DFT results

KNaO3Ti in C2/c
functional: HSE06
high-frequency dielectric constant: 2.99
refraction index: 1.73
refractive index anisotropy (Δn): 0.203
reflectivity below the band gap: 0.071
electronic polarizability α_e: 8.12 Å³ per formula unit

thorium oxysulfide in P4/nmm
functional: HSE06
high-frequency dielectric constant: 6.32
refraction index: 2.51
refractive index anisotropy (Δn): 0.073
reflectivity below the band gap: 0.186
electronic polarizability α_e: 8.18 Å³ per formula unit

LaMnN2 in Pmmn
functional: r2SCAN and PBEsol+U
high-frequency dielectric constant: 12.5
ionic contribution to the dielectric constant: 29.4
refraction index: 3.54
refractive index anisotropy (Δn): 0.226
reflectivity below the band gap: 0.313
electronic polarizability α_e: 10.2 Å³ per formula unit

F2Na4NiO7P2 in Imma
functional: r2SCAN+U and HSE06
remark: has imaginary modes
high-frequency dielectric constant: 2.22
refraction index: 1.49
refractive index anisotropy (Δn): 0.007
reflectivity below the band gap: 0.039
electronic polarizability α_e: 14.1 Å³ per formula unit
max. polar LO freq.: 1218 1/cm

FeO7P2Zn in P-1
functional: r2SCAN+U and HSE06
high-frequency dielectric constant: 2.94
ionic contribution to the dielectric constant: 5.59
refraction index: 1.71
refractive index anisotropy (Δn): 0.033
reflectivity below the band gap: 0.069
electronic polarizability α_e: 11.4 Å³ per formula unit

AgBS2 in I-42d
functional: HSE06
high-frequency dielectric constant: 6.52
refraction index: 2.55
refractive index anisotropy (Δn): 0.112
reflectivity below the band gap: 0.191
electronic polarizability α_e: 9.98 Å³ per formula unit

AsBiCa4O in I4mm
functional: HSE06
high-frequency dielectric constant: 7.47
refraction index: 2.73
refractive index anisotropy (Δn): 0.081
reflectivity below the band gap: 0.216
electronic polarizability α_e: 28.4 Å³ per formula unit

zinc-blende CdSe in F-43m
functional: r2SCAN and r2SCAN+rVV10
high-frequency dielectric constant: 6.53
ionic contribution to the dielectric constant: 3.34
refraction index: 2.56
refractive index anisotropy (Δn): 0.000
reflectivity below the band gap: 0.191
electronic polarizability α_e: 8.79 Å³ per formula unit
experimental value: CdSe (P63mc): electronic permittivity 6, size of the birefringence 0.0195 (single crystal, at 2600 nm); CdSe (phase not stated): refractive index 2.45 (over 1-8 um)

Sr2NCl in R-3m
functional: HSE06
high-frequency dielectric constant: 4.10
refraction index: 2.02
refractive index anisotropy (Δn): 0.081
reflectivity below the band gap: 0.115
electronic polarizability α_e: 11.2 Å³ per formula unit

La2O7Pd2 in Fd-3m
functional: HSE06
high-frequency dielectric constant: 7.45
refraction index: 2.73
refractive index anisotropy (Δn): 0.000
reflectivity below the band gap: 0.215
electronic polarizability α_e: 23.6 Å³ per formula unit

SrGa2(P2O7)2 in P-1
functional: HSE06
high-frequency dielectric constant: 2.70
refraction index: 1.64
refractive index anisotropy (Δn): 0.026
reflectivity below the band gap: 0.059
electronic polarizability α_e: 21.5 Å³ per formula unit

MoO3 in P6/mmm
functional: HSE06
high-frequency dielectric constant: 8.07
refraction index: 2.84
refractive index anisotropy (Δn): 0.183
reflectivity below the band gap: 0.230
electronic polarizability α_e: 9.97 Å³ per formula unit
experimental value: MoO3 (Pnma): electronic permittivity 5 (300 K, average over directions), refractive index 2.3